DFT-LDA run on (1 0 0)-oriented Al7Mg2Ca3 surface (C2/m, #12), 9.2 Å thick film finished: work function = 3.50 eV
GGA-PBEsol run on (0001)-oriented C40 CrSi2 surface (P6222, #180), 6.3 Å thick film finished: work function = 4.32 eV; vs lab value: CrSi2 (P6222): work function 3.9 eV (approximate mid-value of reported values)
PBEsol+SOC run on (1 0 1)-oriented MnCaSb2 surface (P4/nmm, #129), 7.9 Å thick film (remark: not the ground state) finished: work function = 3.90 eV
SCAN+rVV10 run on (1 1 0)-oriented CuFe2Zr3 surface (P4/mmm, #123), 8.8 Å thick film finished: work function = 4.09 eV
HSE06 hybrid DFT run on AlPt2MgCa, film with its surfaces parallel to the (100) planes, approx. thickness 10 Å, In instead of the outermost Al finished: work function = 3.76 eV
DFT-LDA run on (1 0 0)-oriented Pd5V surface (Cmmm, #65), 3.8 Å thick film finished: work function = 4.95 eV
GGA-PBEsol run on (1 0 0)-oriented Ru2SrGeAs surface (I4mm, #107), 6.3 Å thick film finished: work function = 4.03 eV
DFT-LDA run on (11-20)-oriented AgLa2Si3 surface (P-6m2, #187), 8.4 Å thick film (remark: doubtful) finished: work function = 3.85 eV
r2SCAN meta-GGA run on YNi2Cu (R-3m), (11-20) surface, 8.1 Å film finished: work function = 4.06 eV
HSE06 hybrid DFT run on SrMg4 (I4/m), (110) surface, 10.2 Å film finished: work function = 3.69 eV
r2SCAN+SOC run on (1 0 0)-oriented SnRh2Y surface (I4/mmm, #139), 11.1 Å thick film finished: work function = 3.63 eV
r2SCAN+SOC run on (10-10)-oriented Ag5Pt surface (P-62m, #189), 8.5 Å thick film finished: work function = 4.18 eV